Computed values

an isolated pair of neutral He and Be atoms, lowest electronic state found, classical scattering by the repulsive part of the potential, by centre-of-mass energy
functional: scalar-relativistic CCSD(T)
remark: not checked against measurements
momentum-transfer cross section (at 100 eV): 0.545 Å²
momentum-transfer cross section (at 300 eV): 0.187 Å²
momentum-transfer cross section (at 1000 eV): 0.0422 Å²

amorphous multicomponent oxide with In, Ga and Zn cations in a mole ratio of 3:1:1, Ga atom (bonded to 4 O; 3.09 Å from the defect) at an O vacancy (charge +2; the missing O was bonded to 2 In and 2 Zn; nearest metals Zn at 2.2 Å, Zn at 2.7 Å, In at 2.9 Å, Ga at 3.1 Å and Ga at 3.1 Å)
functional: r²SCAN
remark: not checked against measurements; a learned potential made the glass; without the cell's charged background, about 0.2 eV higher per unit of positive charge; with the core hole its sign may differ
initial-state Ga 1s binding-energy shift (relative to its element's mean in the defect-free film): 0.07 eV
initial-state Ga 1s binding-energy shift (relative to the same atom without the defect): -0.06 eV

aqueous conversion of [Hf(SO3)(OH)2(H2O)3] (pentagonal bipyramidal, singlet, ligand bound by 2 O) to [Hf(HSO3)(OH)3(H2O)2] (octahedral, singlet, ligand bound by 1 O, protonated at O), balanced by liquid water; ligand, in any protonation state: sulfite
functional: r²SCAN-D4/SMD//B3LYP-D4 with no outer waters
remark: not checked against measurements
standard Gibbs energy change at 25 °C: -3.6 kJ/mol

interstitial O in loosely packed, low-density amorphous InGaZnO4 (4.75 g/cm³), peroxo site, q = 0 geometry: d(O–Zn) = 1.92 Å, d(O–In) = 2.20 Å, d(O′–In) = 2.14 and 2.31 Å
functional: HISS
remark: a learned potential made the glass; not checked against measurements, and a related check on crystals missed; a single hole may be bound too weakly; one site in one model; includes a lasting rearrangement of the glass
effective correlation energy U: -0.99 eV